DFT-r2SCAN gives dissolved Ga in Ta2N (space group P-31m) (rich limits set by the pure elements or spontaneous vacancies, ignoring other compounds) (remark: not checked against measurements) an equilibrium activation energy for diffusion by the interstitial mechanism, relative to its most stable site (Ta-rich limit) of 4.70 eV and an equilibrium activation energy for diffusion by the interstitial mechanism, relative to its most stable site (N-rich limit) of 6.24 eV.
optB86b-vdW on r2SCAN geometries predicts that solute Be atoms in orthorhombic molybdenum hemicarbide (space group Pbcn) (rich limits set by the pure elements or spontaneous vacancies, ignoring other compounds) (remark: not checked against measurements) has an equilibrium activation energy for diffusion by the interstitial mechanism, relative to its most stable site (Mo-rich limit) of 2.32 eV and an equilibrium activation energy for diffusion by the interstitial mechanism, relative to its most stable site (C-rich limit) of 2.60 eV.
DFT-r2SCAN gives solute Be atoms in orthorhombic dinickel silicide (space group Pnma) (rich limits set by the pure elements or spontaneous vacancies, ignoring other compounds) (remark: not checked against measurements) an equilibrium activation energy for diffusion by the interstitial mechanism, relative to its most stable site (Ni-rich limit) of 3.98 eV and an equilibrium activation energy for diffusion by the interstitial mechanism, relative to its most stable site (Si-rich limit) of 2.82 eV.
DFT-r2SCAN predicts that solute Ge atoms in trigonal tungsten hemicarbide (space group P-31m) (rich limits set by the pure elements or spontaneous vacancies, ignoring other compounds) (remark: not checked against measurements) has an equilibrium activation energy for diffusion by the interstitial mechanism, relative to its most stable site (W-rich limit) of 3.06 eV and an equilibrium activation energy for diffusion by the interstitial mechanism, relative to its most stable site (C-rich limit) of 3.10 eV.
RPBE on r2SCAN geometries predicts that solute Pd atoms in orthorhombic titanium disilicide (space group Cmcm) (rich limits set by the pure elements or spontaneous vacancies, ignoring other compounds) (remark: not checked against measurements) has an equilibrium activation energy for diffusion by the interstitial mechanism, relative to its most stable site (Ti-rich limit) of 5.22 eV and an equilibrium activation energy for diffusion by the interstitial mechanism, relative to its most stable site (Si-rich limit) of 4.53 eV.
RPBE on r2SCAN geometries predicts that solute Os atoms in orthorhombic iridium monosilicide (space group Pnma) (rich limits set by the pure elements or spontaneous vacancies, ignoring other compounds) (remark: not checked against measurements) has an equilibrium activation energy for diffusion by the interstitial mechanism, relative to its most stable site (Ir-rich limit) of 3.72 eV and an equilibrium activation energy for diffusion by the interstitial mechanism, relative to its most stable site (Si-rich limit) of 5.04 eV.
DFT-r2SCAN predicts that solute Na atoms in cubic zirconium(IV) carbide (space group Fm-3m) (rich limits set by the pure elements or spontaneous vacancies, ignoring other compounds) (remark: not checked against measurements) has an equilibrium activation energy for diffusion by the interstitial mechanism, relative to its most stable site (Zr-rich limit) of 2.62 eV and an equilibrium activation energy for diffusion by the interstitial mechanism, relative to its most stable site (C-rich limit) of 3.76 eV.
PBEsol on r2SCAN geometries predicts that solute V atoms in orthorhombic rhodium monosilicide (space group Pnma) (rich limits set by the pure elements or spontaneous vacancies, ignoring other compounds) (remark: not checked against measurements) has an equilibrium activation energy for diffusion by the interstitial mechanism, relative to its most stable site (Rh-rich limit) of 3.44 eV and an equilibrium activation energy for diffusion by the interstitial mechanism, relative to its most stable site (Si-rich limit) of 4.30 eV.
PBEsol on r2SCAN geometries predicts that solute Fe atoms in hexagonal tantalum(III) nitride (space group P-6m2) (rich limits set by the pure elements or spontaneous vacancies, ignoring other compounds) (remark: not checked against measurements; this route is in doubt) has an equilibrium activation energy for diffusion by the interstitial mechanism, relative to its most stable site (Ta-rich limit) of 8.01 eV and an equilibrium activation energy for diffusion by the interstitial mechanism, relative to its most stable site (N-rich limit) of 10.68 eV.
DFT-r2SCAN predicts that solute Os atoms in hexagonal niobium(III) nitride (space group P-6m2) (rich limits set by the pure elements or spontaneous vacancies, ignoring other compounds) (remark: not checked against measurements) has an equilibrium activation energy for diffusion by the interstitial mechanism, relative to its most stable site (Nb-rich limit) of 8.58 eV and an equilibrium activation energy for diffusion by the interstitial mechanism, relative to its most stable site (N-rich limit) of 11.24 eV.
optB86b-vdW on r2SCAN geometries gives dissolved Sb in WC (space group P-6m2) (rich limits set by the pure elements or spontaneous vacancies, ignoring other compounds) (remark: not checked against measurements) an equilibrium activation energy for diffusion by the interstitial mechanism, relative to its most stable site (W-rich limit) of 10.81 eV and an equilibrium activation energy for diffusion by the interstitial mechanism, relative to its most stable site (C-rich limit) of 11.30 eV.
RPBE on r2SCAN geometries gives solute Mo atoms in tetragonal iridium(IV) oxide (space group P4<sub>2</sub>/mnm) (rich limits set by the pure elements or spontaneous vacancies, ignoring other compounds) (remark: not checked against measurements) an equilibrium activation energy for diffusion by the interstitial mechanism, relative to its most stable site (Ir-rich limit) of 6.02 eV and an equilibrium activation energy for diffusion by the interstitial mechanism, relative to its most stable site (O-rich limit) of 7.85 eV.
RPBE on r2SCAN geometries predicts that dissolved Cr in HfN (space group Fm-3m) (rich limits set by the pure elements or spontaneous vacancies, ignoring other compounds) (remark: not checked against measurements) has an equilibrium activation energy for diffusion by the interstitial mechanism, relative to its most stable site (Hf-rich limit) of 6.40 eV and an equilibrium activation energy for diffusion by the interstitial mechanism, relative to its most stable site (N-rich limit) of 7.17 eV.
optB86b-vdW on r2SCAN geometries gives solute Li atoms in cubic nickel disilicide (space group Fm-3m) (rich limits set by the pure elements or spontaneous vacancies, ignoring other compounds) (remark: not checked against measurements) an equilibrium activation energy for diffusion by the interstitial mechanism, relative to its most stable site (Ni-rich limit) of 4.12 eV and an equilibrium activation energy for diffusion by the interstitial mechanism, relative to its most stable site (Si-rich limit) of 3.63 eV.
optB86b-vdW on r2SCAN geometries predicts that solute Ir atoms in cubic columbium carbide (space group Fm-3m) (rich limits set by the pure elements or spontaneous vacancies, ignoring other compounds) (remark: not checked against measurements; this route is in doubt) has an equilibrium activation energy for diffusion by the interstitial mechanism, relative to its most stable site (Nb-rich limit) of 6.93 eV and an equilibrium activation energy for diffusion by the interstitial mechanism, relative to its most stable site (C-rich limit) of 7.06 eV.
PBEsol on r2SCAN geometries gives dissolved Ga in MoN (space group Pnma) (rich limits set by the pure elements or spontaneous vacancies, ignoring other compounds) (remark: not checked against measurements; the perfect host can distort, which makes this less sure; this route is in doubt) an equilibrium activation energy for diffusion by the interstitial mechanism, relative to its most stable site (Mo-rich limit) of 7.45 eV and an equilibrium activation energy for diffusion by the interstitial mechanism, relative to its most stable site (N-rich limit) of 8.52 eV.
optB86b-vdW on r2SCAN geometries predicts that solute Co atoms in hexagonal hafnium diboride (space group P6/mmm) (rich limits set by the pure elements or spontaneous vacancies, ignoring other compounds) (remark: not checked against measurements; may not be converged with the cell's size; this route is in doubt) has an equilibrium activation energy for diffusion by the interstitial mechanism, relative to its most stable site (Hf-rich limit) of 6.98 eV and an equilibrium activation energy for diffusion by the interstitial mechanism, relative to its most stable site (B-rich limit) of 6.68 eV.
DFT-r2SCAN gives dissolved Na in Ni3Si (space group Pm-3m) (rich limits set by the pure elements or spontaneous vacancies, ignoring other compounds) (remark: not checked against measurements) an equilibrium activation energy for diffusion by the interstitial mechanism, relative to its most stable site (Ni-rich limit) of 5.59 eV and an equilibrium activation energy for diffusion by the interstitial mechanism, relative to its most stable site (Si-rich limit) of 5.36 eV.
PBEsol on r2SCAN geometries predicts that dissolved Au in Nb2N (space group P-31m) (rich limits set by the pure elements or spontaneous vacancies, ignoring other compounds) (remark: not checked against measurements; a lower, disordered structure isn't counted; this route is in doubt) has an equilibrium activation energy for diffusion by the interstitial mechanism, relative to its most stable site (Nb-rich limit) of 4.41 eV and an equilibrium activation energy for diffusion by the interstitial mechanism, relative to its most stable site (N-rich limit) of 6.02 eV.
RPBE on r2SCAN geometries gives solute Cr atoms in hexagonal hafnium metal (space group P6<sub>3</sub>/mmc) (remark: the same calculation in r2SCAN missed its lab check) an equilibrium activation energy for diffusion by the interstitial mechanism, relative to its most stable site of 1.80 eV.
PBEsol on r2SCAN geometries predicts that solute Fe atoms in tetragonal tungsten silicide (space group I4/mmm) (rich limits set by the pure elements or spontaneous vacancies, ignoring other compounds) (remark: not checked against measurements; may not be converged with the cell's size; this route is in doubt) has an equilibrium activation energy for diffusion by the interstitial mechanism, relative to its most stable site (W-rich limit) of 5.22 eV and an equilibrium activation energy for diffusion by the interstitial mechanism, relative to its most stable site (Si-rich limit) of 6.56 eV.
RPBE on r2SCAN geometries predicts that solute Cd atoms in hexagonal pentatitanium trisilicide (space group P6<sub>3</sub>/mcm) (rich limits set by the pure elements or spontaneous vacancies, ignoring other compounds) (remark: not checked against measurements; this route is in doubt) has an equilibrium activation energy for diffusion by the interstitial mechanism, relative to its most stable site (Ti-rich limit) of 2.80 eV and an equilibrium activation energy for diffusion by the interstitial mechanism, relative to its most stable site (Si-rich limit) of 3.03 eV.
RPBE on r2SCAN geometries gives dissolved Fe in TiSi (space group Pnma) (rich limits set by the pure elements or spontaneous vacancies, ignoring other compounds) (remark: not checked against measurements) an equilibrium activation energy for diffusion by the interstitial mechanism, relative to its most stable site (Ti-rich limit) of 3.64 eV and an equilibrium activation energy for diffusion by the interstitial mechanism, relative to its most stable site (Si-rich limit) of 3.02 eV.
PBEsol on r2SCAN geometries gives solute Sn atoms in cubic titanium(IV) carbide (space group Fm-3m) (rich limits set by the pure elements or spontaneous vacancies, ignoring other compounds) (remark: not checked against measurements) an equilibrium activation energy for diffusion by the interstitial mechanism, relative to its most stable site (Ti-rich limit) of 8.79 eV and an equilibrium activation energy for diffusion by the interstitial mechanism, relative to its most stable site (C-rich limit) of 9.46 eV.